crystal & case & functional & remark & result \\
\hline
NH₂/H(1 ML, fcc)/Ru(0001) & undissociated, 0.99 molecules/nm² & r2SCAN+rVV10 & at best metastable, as a reacted form is lower in r2SCAN+rVV10; a bond of the surface opens & closest bonding distance of adsorbate N to surface Ru 2.09 Å; largest change in N–H bond distance upon adsorption -0.011 Å \\
NMe3 adsorbed on bare RuO2(110) & coverage 0.85 per nm², intact & r2SCAN+rVV10 & the slab's magnetism is unchecked; the slab's magnetism is probably much exaggerated & closest bonding distance of adsorbate N to surface Ru 2.30 Å; largest change in C–N bond distance upon adsorption 0.031 Å; largest change in C–H bond distance upon adsorption -0.011 Å \\